- amorphous SiCN:H with a hydrogen content of 39 at.% (simulation cell Si36N22C28H54), one CH4 molecule, most stable site in a single supercell, center 2.66 Å from the nearest unperturbed host atom, shortest guest–host distance d(H–H) = 2.36 Å: PBE0-D3(BJ) on r2SCAN+rVV10 geometries (remark: not checked against measurements; the glass is a bond-switching model) solution energy E_sol (gas-phase reference, negative = bound) -0.30 eV
- hexagonal La2O3, V_La, N↑ − N↓ equivalent to 1 μB at q = 0 and 0 μB at q = -1, higher-lying local minimum at q = -1: hybrid DFT (HSE06) (remark: the same atoms are lower as another defect; such values missed their lab check) effective vibrational quantum ħΩ at charge 0 along the generalized coordinate Q between charge states 0 and -1 25 meV, Franck–Condon shift dFC in charge state -1, from the geometry of charge state 0 1.55 eV, Huang–Rhys S of the final charge state -1 after a vertical transition at the geometry of charge state 0 49, effective vibrational quantum ħΩ at charge -1 along the generalized coordinate Q between charge states 0 and -1 28 meV, free-to-bound emission linewidth at 0 K (electron capture in charge state 0) 0.54 eV